First-principles data

## TiV2O7 (Cmmm)
r²SCAN+U results
high-frequency dielectric constant: 4.93
lowest optical phonon frequency: -181 cm-1
maximum zone-center phonon frequency with LO-TO splitting: 1042 cm-1
greatest of the three principal refractive indices: 2.41
maximum principal value of the titanium Born effective charge tensor: 10.60 e

## barium orthoarsenate (R-3m)
HSE06 results
high-frequency dielectric constant: 3.16
lowest zone-center optical phonon frequency: 44 cm-1
maximum zone-center phonon frequency with LO-TO splitting: 912 cm-1

## Ba1 O6 Ta1 Ti1 Tl1 (R3m)
r²SCANh results
high-frequency dielectric constant: 5.42
lowest zone-center optical phonon frequency: 93 cm-1
maximum zone-center phonon frequency with LO-TO splitting: 841 cm-1

## In2AlSb3 (I-4m2)
HSEsol results
high-frequency dielectric constant: 12.06
lowest zone-center optical phonon frequency: 44 cm-1
maximum zone-center phonon frequency with LO-TO splitting: 323 cm-1

## Ba1 Ga1 O6 Sr1 Ta1 (F-43m)
PBE0 results
high-frequency dielectric constant: 4.11
lowest zone-center optical phonon frequency: 76 cm-1
maximum zone-center phonon frequency with LO-TO splitting: 843 cm-1

## As1 O5 Ta1 (P4/n)
r2SCAN results
high-frequency dielectric constant: 4.02
lowest zone-center optical phonon frequency: 79 cm-1
maximum zone-center phonon frequency with LO-TO splitting: 1023 cm-1
average frequency of the IR-active modes: 254 cm-1

## Ba2Ti2NF9 (P-1)
r²SCANh results
high-frequency dielectric constant: 2.77
lowest zone-center optical phonon frequency: -48 cm-1
maximum zone-center phonon frequency with LO-TO splitting: 1102 cm-1

## Cs1 F2 Nb1 O2 (Amm2)
r2SCAN results
high-frequency dielectric constant: 3.28
lowest zone-center optical phonon frequency: 46 cm-1
maximum zone-center phonon frequency with LO-TO splitting: 846 cm-1
average frequency of the IR-active modes: 73 cm-1

## lithium vanadium disulfide (P6_3/mmc)
PBEsol+U, on the structure from r²SCAN+rVV10 results
high-frequency dielectric constant: 17.50

## Al1 Br3 Cl6 Hg4 Tl2 (P1)
HSEsol results
high-frequency dielectric constant: 3.66
lowest zone-center optical phonon frequency: 14 cm-1
maximum zone-center phonon frequency with LO-TO splitting: 516 cm-1

## Nb3V5O20 (P4)
r²SCAN+U results
high-frequency dielectric constant: 5.17
lowest optical phonon frequency: 64 cm-1
maximum zone-center phonon frequency with LO-TO splitting: 1039 cm-1
greatest of the three principal refractive indices: 2.39
maximum principal value of the vanadium Born effective charge tensor: 8.78 e

## hafnium monosilicide (F-43m)
HSEsol results
high-frequency dielectric constant: 18.10
lowest zone-center optical phonon frequency: 309 cm-1
maximum zone-center phonon frequency with LO-TO splitting: 361 cm-1